Computed values

At the DFT (r2SCAN) level, Rb2PmPuO6 (Fm-3m) shows a net moment of the non-4f electrons of 0.00 μB per formula unit.
According to DFT (r2SCAN), TbCr4Al8 (I4/mmm) has a net moment of the non-4f electrons of 0.00 μB per formula unit.
According to r2SCAN+U, monoclinic ErCu(TeO₃)₂Cl (P2₁/c, No. 14) has a net moment of the non-4f electrons of 0.00 μB per formula unit.
According to r2SCAN+rVV10, hexagonal Nd₅Bi₃ (P6₃/mcm, No. 193) has a net moment of the non-4f electrons of 0.00 μB per formula unit.
At the r2SCAN+U level, tetragonal BaNd₂Mn₂O₇ (I4/mmm, No. 139) (remark: 4f levels left out) shows a net moment of the non-4f electrons of 8 μB per formula unit, a μ₀M (excl. 4f moments) of 0.59 T and a P(EF) in % without 4f magnetic moments of 100.
According to r2SCAN+rVV10, monoclinic NdSmBr₅ (P2₁/m, No. 11) has a net moment of the non-4f electrons of 0.00 μB per formula unit.
At the DFT (r2SCAN) level, HoFeGe2 (P21/m) shows a net moment of the non-4f electrons of 0.00 μB per formula unit.
At the r2SCAN+U level, tetragonal Ba₂HoCu₃O₆ (P4/mmm, No. 123) shows a net moment of the non-4f electrons of 0.00 μB per formula unit.
At the DFT (r2SCAN) level, monoclinic Sm₃IrO₇ (Pm, No. 6) shows a net moment of the non-4f electrons of 0.00 μB per formula unit.
At the DFT (r2SCAN) level, cubic praseodymium ruthenate (Fd3̄m, No. 227) shows a net moment of the non-4f electrons of 0.00 μB per formula unit.
According to DFT (r2SCAN), cubic Tb₃Al (Pm3̄m, No. 221) has a net moment of the non-4f electrons of 0.72 μB per formula unit, a μ₀M (excl. 4f moments) of 0.078 T and a P(EF) in % without 4f magnetic moments of 5.
According to DFT (r2SCAN), Pr5Si3 (I4/mcm) has a net moment of the non-4f electrons of 0.95 μB per formula unit, a μ₀M (excl. 4f moments) of 0.050 T and a P(EF) in % without 4f magnetic moments of 39.
According to DFT (r2SCAN), tetragonal Tb₅Tl₃ (I4/mcm, No. 140) has a net moment of the non-4f electrons of 0.00 μB per formula unit.
According to DFT (r2SCAN), monoclinic Tb₂Co₃Si₅ (C2/c, No. 15) has a net moment of the non-4f electrons of 0.00 μB per formula unit.
According to DFT (r2SCAN), pyrochlore dysprosium ruthenate has a net moment of the non-4f electrons of 0.00 μB per formula unit.
At the r2SCAN+rVV10 level, rhombohedral K₃Sm₃NpS₈ (R3̄m, No. 166) shows a net moment of the non-4f electrons of 0.00 μB per formula unit.